Computed values

At the r2SCAN+rVV10 level, HfTiGe2AsTe (space group P4/nmm) shows a formation energy per atom of -0.7 eV per atom. At the r2SCANh level, Pb<sub>16</sub>PdZr<sub>3</sub>Ti<sub>12</sub>O<sub>48</sub> (space group P4mm, No. 99) shows a calculated VBM–CBM gap of 2.0 eV. According to r2SCAN+U, a (11-23)-oriented Ca<sub>4</sub>Fe<sub>14</sub>O<sub>25</sub> surface (space group R32, No. 155) (remark: may be polar) has a surface formation energy of 1.3 J/m^2. At the DFT (r2SCAN) level, Ca<sub>2</sub>AgCd<sub>3</sub>As<sub>4</sub> (space group Pm, No. 6) shows a net magnetic moment μ of 0.0 μB per atom. At the r2SCAN+rVV10 level, ordered SrTe<sub>0.4</sub>S<sub>0.6</sub> (space group R-3m, No. 166) shows a formation energy per atom of -2.3 eV per atom. At the r2SCAN+rVV10, against HSE06's band edges level, a Ge-for-As substitution in Ga<sub>4</sub>As<sub>2</sub>S<sub>3</sub> (space group Cmc2<sub>1</sub>, No. 36) shows a depth of the impurity acceptor level above the top of the valence band of 0.50 eV and a distance of the deepest charge transition level from the closer band edge of 0.50 eV. At the r2SCANh level, OsW<sub>4</sub>Te<sub>11</sub>O<sub>48</sub> (space group P-1, No. 2) shows a mass density of 6.88 g/cm3 and an energy above the convex hull of competing phases of 28 meV atom⁻¹. At the r2SCAN+U+rVV10 level, the (100) face of TiVO<sub>4</sub>(OH) (space group Pnma, No. 62) (remark: perhaps lowered by a distortion) shows a surface formation energy of 0.8 J/m^2. According to r2SCAN+rVV10, La<sub>2</sub>PbSb<sub>3</sub>Se<sub>2</sub> (space group C2/m, No. 12) has a mass density of 7.14 g/cm3, an energy above the convex hull of competing phases of 139 meV atom⁻¹, an E<sub>coh</sub> of 4.37 eV per atom and a density of states at the Fermi energy of 0.10 per eV per atom. According to hybrid DFT (HSE06), Sr<sub>5</sub>Bi<sub>3</sub>O (space group I4/mcm, No. 140) has a calculated minimum vertical gap between the valence and conduction bands of 0.13 eV. At the DFT (r2SCAN) level, Y<sub>3</sub>Os (space group Pnma, No. 62) shows a net magnetic moment μ of 0.0 μB per atom. At the DFT (r2SCAN) level, Lu2CrO6 (space group Pc) shows a shear modulus of elasticity of 51 GPa and an E of 132 GPa.